compound, symmetry, system, theory, remark, result
HgGa4As4Se, No. 160, holes, HSE06+SOC, -, maximum S²σ/τ at 600 K for abs(S) ≥ 100 μV/K 11 ×10¹⁰ W/(m K² s)
Ba8In2Si, No. 12, -, r2SCAN, -, indium electric field gradient (V_zz) -9.19 ×10²¹ V/m²; η_Q(In) 0.56; magnitude of e²qQ/h at the In site 172 MHz; highest pure quadrupole resonance frequency of indium 27.8 MHz; silicon electric field gradient (V_zz) -1.81 ×10²¹ V/m²; η_Q(Si) 0.27
Bi4Te5Se, No. 12, holes, r2SCAN+SOC, "The undoped crystal's own electrons and holes change the coefficient by 10 μV/K or more up to 10²¹ per cm³ at 300 K, up to 10²¹ at 600 K and up to 10²¹ at 900 K, and the second set's often at heavier doping and lower temperature too. Those values, of which some even have their sign reversed, hang on the overlap, and on giving electrons and holes the same relaxation time. r2SCAN can close a real gap. HSE06 gives these bands no gap", (PF/τ)_max (300 K) 2.6 ×10¹⁰ W/(m K² s)
PbHg3F8, No. 221, -, r2SCAN, -, mercury electric field gradient (V_zz) -1.57 ×10²¹ V/m²; η_Q(Hg) 0.00; magnitude of e²qQ/h at the Hg site 14.6 MHz; highest pure quadrupole resonance frequency of mercury 7.32 MHz